Simulation summary

With ωB97X-D3(BJ), we obtain for gaseous Hf(NEtMe)4⁻ (doublet, anion of: tetrakis(ethylmethylamido)hafnium (TEMAH)) (remark: more diffuse functions might bind the anion more; the ion is at best metastable) a zero-point energy of 11.869 eV.